solid Rh(C6H10O)(C5H5) (C6H10O has SMILES C=CCOCC=C), molecular solid, space group: P21/c, formula units per primitive cell: 4, packing: hypothetical, from the Co analog by PBE0-D4//rev-vdW-DF2 (remark: the same calculation in rev-vdW-DF2 missed its lab check on differences between like compounds) => static-lattice sublimation energy 96.0 kJ/mol, enthalpy of sublimation at 298 K, estimated as the static sublimation energy minus 2RT 91.0 kJ/mol, dispersion component (D4) of the static energy of sublimation 97.4 kJ/mol
solid Hf(C4H9Se)2(C5H5)2 (C4H9Se has SMILES CC(C)(C)[Se-]), molecular crystal, space group P41212, 4 formula units per primitive cell, hypothetical packing copied from the Zr analogue by r2SCAN-D4//rev-vdW-DF2 (remark: the same calculation in rev-vdW-DF2 missed its lab check on differences between like compounds) => static-lattice sublimation energy 121.5 kJ/mol, subl. enthalpy (298 K) 115.9 kJ/mol, dispersion component (D4) of the static energy of sublimation 76.1 kJ/mol
solid Zn(C9H16NO2)2 (C9H16NO2 has SMILES COCCCN=C(C)C=C(C)[O-]), molecular crystal, sp. gr. P2/c, Z(primitive) = 2 by rev-vdW-DF2 (remark: this method missed its lab check on differences between like compounds; this functional's sublimation energies depend on the pseudopotentials) => static-lattice sublimation energy 169.2 kJ/mol, subl. enthalpy (298 K) 164.9 kJ/mol, energy cost of breaking up the lattice into free molecules without geometry relaxation 183.9 kJ/mol, monomer relaxation energy E(optimized) − E(crystal geometry) -14.7 kJ/mol
solid W(C8H10NO)2O2 (C8H10NO has SMILES CC(C)([O-])c1ccccn1), crystal type: molecular, space group: Pbca, formula units per cell: 8 by rev-vdW-DF2 (remark: this method missed its lab check on differences between like compounds; this functional's sublimation energies depend on the pseudopotentials) => static-lattice sublimation energy 173.8 kJ/mol, enthalpy of sublimation at 298 K, estimated as the static sublimation energy minus 2RT 168.9 kJ/mol, energy cost of breaking up the lattice into free molecules without geometry relaxation 184.9 kJ/mol, monomer relaxation energy E(optimized) − E(crystal geometry) -11.1 kJ/mol
solid Zn(C9H7N2)2 (C9H7N2 has SMILES c1ccc(-c2ccc[n-]2)nc1), molecules packed in space group P41212, Z(primitive) = 4 by rev-vdW-DF2 (remark: this method missed its lab check on differences between like compounds; this functional's sublimation energies depend on the pseudopotentials) => static-lattice sublimation energy 146.5 kJ/mol, enthalpy of sublimation at 298 K, estimated as the static sublimation energy minus 2RT 141.6 kJ/mol, energy cost of breaking up the lattice into free molecules without geometry relaxation 150.3 kJ/mol, monomer relaxation energy E(optimized) − E(crystal geometry) -3.8 kJ/mol
sublimation Ga2(C5H8N3)2(Me)4(s) → Ga2(C5H8N3)2(Me)4(g) (C5H8N3 has SMILES C1CN2CC[N-]C2=N1), hypothetical molecular crystal isostructural with the Al analogue, space group P-1, 2 f.u. per primitive cell, ordered approximation to a disordered crystal by PBE0-D4//rev-vdW-DF2 (remark: the same calculation in rev-vdW-DF2 missed its lab check on differences between like compounds) => static-lattice sublimation energy 136.9 kJ/mol, enthalpy of sublimation at 298 K, estimated as the static sublimation energy minus 2RT 132.0 kJ/mol, dispersion component (D4) of the static energy of sublimation 149.3 kJ/mol
solid Hf(C5H5)2(CH6B)2 (CH6B has SMILES [BH3-]C), molecular crystal, space group Pna21, 4 formula units per primitive cell, hypothetical packing copied from the Zr analogue by rev-vdW-DF2 (remark: this method missed its lab check on differences between like compounds; this functional's sublimation energies depend on the pseudopotentials) => static-lattice sublimation energy 124.1 kJ/mol, enthalpy of sublimation at 298 K, estimated as the static sublimation energy minus 2RT 119.1 kJ/mol, energy cost of breaking up the lattice into free molecules without geometry relaxation 129.2 kJ/mol, monomer relaxation energy E(optimized) − E(crystal geometry) -5.1 kJ/mol
the sublimation 1/2 Al2(C4H11N2)2(Me)4(s) → AlC6H17N2(g) (C4H11N2 has SMILES CC(C)(C)N[NH-]), molecular crystal, space group Pca21, 4 formula units per primitive cell, hypothetical packing copied from the Ga analogue, an ordered model of a disordered crystal by r2SCAN-D4//rev-vdW-DF2 (remark: the same calculation in rev-vdW-DF2 missed its lab check on differences between like compounds) => static-lattice sublimation energy 153.8 kJ/mol, enthalpy of sublimation at 298 K, estimated as the static sublimation energy minus 2RT 148.8 kJ/mol
solid Al(C14H26N3)(Et)2 (C14H26N3 has SMILES CC(C)(C)NCc1ccc(CNC(C)(C)C)[n-]1), molecular crystal, sp. gr. P21/c, Z(primitive) = 4 by r2SCAN+rVV10//rev-vdW-DF2 (remark: the same calculation in rev-vdW-DF2 missed its lab check on differences between like compounds; the molecule's bonding changes as it leaves the crystal) => static-lattice sublimation energy 155.5 kJ/mol, enthalpy of sublimation at 298 K, estimated as the static sublimation energy minus 2RT 150.5 kJ/mol
the sublimation Zn2(C10H24N3O)2(Me)2(s) → Zn2(C10H24N3O)2(Me)2(g) (C10H24N3O has SMILES CN(C)CC([O-])(CN(C)C)CN(C)C), molecular crystal, space group P21/c, 2 formula units per primitive cell by r2SCAN-D4//rev-vdW-DF2 (remark: the same calculation in rev-vdW-DF2 missed its lab check on differences between like compounds) => static-lattice sublimation energy 150.0 kJ/mol, subl. enthalpy (298 K) 147.2 kJ/mol, dispersion component (D4) of the static energy of sublimation 102.0 kJ/mol
solid Ir(C5Me5)(cod), molecular solid, space group: P21/c, formula units per primitive cell: 4, packing: hypothetical, from the Co analog by PBE0-D4//rev-vdW-DF2 (remark: the same calculation in rev-vdW-DF2 missed its lab check on differences between like compounds) => static-lattice sublimation energy 98.2 kJ/mol, enthalpy of sublimation at 298 K, estimated as the static sublimation energy minus 2RT 93.3 kJ/mol, dispersion component (D4) of the static energy of sublimation 112.4 kJ/mol
solid Hf(C6H7N2)2(NMe2)2 (C6H7N2 has SMILES CN=c1cccc[n-]1), molecular crystal, space group Fdd2, 2 formula units per primitive cell, hypothetical packing copied from the Ti analogue by r2SCAN+rVV10//rev-vdW-DF2 (remark: the same calculation in rev-vdW-DF2 missed its lab check on differences between like compounds) => static-lattice sublimation energy 137.3 kJ/mol, enthalpy of sublimation at 298 K, estimated as the static sublimation energy minus 2RT 132.4 kJ/mol
solid Al(C11H13N2O)(Me)2 (C11H13N2O has SMILES CC([O-])=CC(C)=NCc1ccccn1), 4 formula units per primitive unit cell of the Pnma molecular crystal by PBE0-D4//rev-vdW-DF2 (remark: the same calculation in rev-vdW-DF2 missed its lab check on differences between like compounds) => static-lattice sublimation energy 110.1 kJ/mol, enthalpy of sublimation at 298 K, estimated as the static sublimation energy minus 2RT 105.2 kJ/mol, dispersion component (D4) of the static energy of sublimation 112.5 kJ/mol
Ga(C7H13N)(N3)H2 crystal (C7H13N: SMILES C1CN2CCC1CC2), ordered model of a disordered molecular solid, P21/c symmetry, primitive-cell Z = 8 by rev-vdW-DF2 (remark: this method missed its lab check on differences between like compounds; this functional's sublimation energies depend on the pseudopotentials) => static-lattice sublimation energy 112.0 kJ/mol, enthalpy of sublimation at 298 K, estimated as the static sublimation energy minus 2RT 107.1 kJ/mol, energy cost of breaking up the lattice into free molecules without geometry relaxation 119.4 kJ/mol, monomer relaxation energy E(optimized) − E(crystal geometry) -7.4 kJ/mol
sublimation 1/2 Al2(C2H7N2)2(Me)4(s) → AlC4H13N2(g) (C2H7N2 has SMILES CN(C)[NH-]), molecular crystal, SG P-1, 1 f.u./primitive cell, hypothetical structure modeled on the Ga analog by PBE0-D4//rev-vdW-DF2 (remark: the same calculation in rev-vdW-DF2 missed its lab check on differences between like compounds) => static-lattice sublimation energy 157.8 kJ/mol, subl. enthalpy (298 K) 150.3 kJ/mol
solid Zr(C8H13O3)2(OiPr)2 (C8H13O3 has SMILES CC([O-])=CC(=O)OC(C)(C)C), molecular crystal, space group C2/c, 2 formula units per primitive cell, an ordered model of a disordered crystal by rev-vdW-DF2 (remark: this method missed its lab check on differences between like compounds; this functional's sublimation energies depend on the pseudopotentials) => static-lattice sublimation energy 140.8 kJ/mol, enthalpy of sublimation at 298 K, estimated as the static sublimation energy minus 2RT 135.8 kJ/mol, energy cost of breaking up the lattice into free molecules without geometry relaxation 150.3 kJ/mol, monomer relaxation energy E(optimized) − E(crystal geometry) -9.5 kJ/mol